We ran r²SCAN on Au₂AgSn intermetallic [Fm3̄m] and found that its Fermi-level DOS including spin-orbit effects is 0.23 per eV per atom.
When SrLaNi2Sn4 [Amm2] is calculated with r²SCAN, the Fermi-level DOS including spin-orbit effects is 0.44 per eV per atom.
When WFeNi₂ intermetallic [I4̄m2] is calculated with r²SCAN, the Fermi-level DOS including spin-orbit effects is 0.87 per eV per atom and the cohesive energy including spin-orbit coupling is 5.23 eV atom⁻¹.
We ran r²SCAN on TaVMoFe intermetallic [F4̄3m] and found that its Fermi-level DOS including spin-orbit effects is 0.56 per eV per atom.
We ran r²SCAN on SrMg₃Pt₂ intermetallic [C2/m] and found that its Fermi-level DOS including spin-orbit effects is 0.34 per eV per atom.
We ran r²SCAN on the gold tin bismuth antimonide Au₄Sn₂BiSb [I4/mmm] and found that its Fermi-level DOS including spin-orbit effects is 0.46 per eV per atom.
We ran r²SCAN on Ta3H2 [C2/m] and found that its Fermi-level DOS including spin-orbit effects is 0.39 per eV per atom and its cohesive energy including spin-orbit coupling is 5.65 eV atom⁻¹.
We ran r²SCAN on Ag₁₅Al₄Sn intermetallic [P4/mmm] and found that its Fermi-level DOS including spin-orbit effects is 0.29 per eV per atom.
We ran r²SCAN on the strontium platinum silver antimonide Sr₂Pt₄AgSb₃ [P4̄m2] and found that its Fermi-level DOS including spin-orbit effects is 0.38 per eV per atom.
When ScAu₄In intermetallic [Cmmm] is calculated with r²SCAN, the Fermi-level DOS including spin-orbit effects is 0.35 per eV per atom.
We ran r²SCAN on the calcium platinum germanide Ca₂Pt₅Ge₃ [Ibam] and found that its Fermi-level DOS including spin-orbit effects is 0.51 per eV per atom.
When Zr₄PdSn intermetallic [P4/mcc] is calculated with r²SCAN, the Fermi-level DOS including spin-orbit effects is 0.97 per eV per atom.
We ran r2SCAN+rVV10 on the yttrium silver telluride Y₄AgTe₃ [Cmmm] and found that its Fermi-level DOS including spin-orbit effects is 0.66 per eV per atom.
We ran r²SCAN on the tantalum manganese germanide TaMnGe [Pnma] and found that its Fermi-level DOS including spin-orbit effects is 0.34 per eV per atom.
When Fe₂Sn₃ intermetallic [P4̄c2] is calculated with r²SCAN, the Fermi-level DOS including spin-orbit effects is 0.09 per eV per atom.
When Ge2 Sb1 Sc6 Se3 [C2/m] is calculated with r²SCAN, the Fermi-level DOS including spin-orbit effects is 0.21 per eV per atom.
We ran r²SCAN on C1 Co2 La1 Sn2 Y1 [Cm] and found that its Fermi-level DOS including spin-orbit effects is 0.55 per eV per atom.
We ran r²SCAN on Co2Sb3 [R-3c] and found that its Fermi-level DOS including spin-orbit effects is 0.55 per eV per atom.
We ran r²SCAN on Ti₄WPd₃ intermetallic [P4/mmm] and found that its Fermi-level DOS including spin-orbit effects is 0.86 per eV per atom.
When MnPt₉Cu₂ intermetallic [P4/mmm] is calculated with r²SCAN, the Fermi-level DOS including spin-orbit effects is 0.84 per eV per atom and the cohesive energy including spin-orbit coupling is 5.02 eV atom⁻¹.
When YAu₄Zn₃ intermetallic [R3̄m] is calculated with r²SCAN, the Fermi-level DOS including spin-orbit effects is 0.38 per eV per atom.
When Mn3Pt [Pmmn] is calculated with r²SCAN, the Fermi-level DOS including spin-orbit effects is 0.32 per eV per atom and the cohesive energy including spin-orbit coupling is 4.19 eV atom⁻¹.
We ran r²SCAN on Hf2Zr6Fe [P-62m] and found that its Fermi-level DOS including spin-orbit effects is 1.21 per eV per atom and its cohesive energy including spin-orbit coupling is 5.54 eV atom⁻¹.
When Pd8GeSb2 [C2/m] is calculated with r²SCAN, the Fermi-level DOS including spin-orbit effects is 0.36 per eV per atom.
When Hf2RuAu [P4/mmm] is calculated with r²SCAN, the Fermi-level DOS including spin-orbit effects is 0.59 per eV per atom.
We ran r²SCAN on WMoRh₂ intermetallic [I4/mmm] and found that its Fermi-level DOS including spin-orbit effects is 0.45 per eV per atom.
When FeNiRh₂Pt intermetallic [P2₁/m] is calculated with r²SCAN, the Fermi-level DOS including spin-orbit effects is 0.73 per eV per atom and the cohesive energy including spin-orbit coupling is 5.08 eV atom⁻¹.
When the titanium tungsten silicide Ti₂WSi₆ [C222] is calculated with r²SCAN, the Fermi-level DOS including spin-orbit effects is 0.25 per eV per atom and the cohesive energy including spin-orbit coupling is 5.43 eV atom⁻¹.
When C1 Hf4 In2 P1 [P3̄m1] is calculated with r²SCAN, the Fermi-level DOS including spin-orbit effects is 0.37 per eV per atom.
We ran r2SCAN+rVV10 on the barium strontium tin oxide BaSr₂SnO [P4/mmm] and found that its Fermi-level DOS including spin-orbit effects is 0.014 per eV per atom.
We ran r²SCAN on the yttrium silver antimonide YAg₂Sb₂ [Cmcm] and found that its Fermi-level DOS including spin-orbit effects is 0.28 per eV per atom.
We ran r²SCAN on La₂NiAu intermetallic [Pmn2₁] and found that its Fermi-level DOS including spin-orbit effects is 0.88 per eV per atom.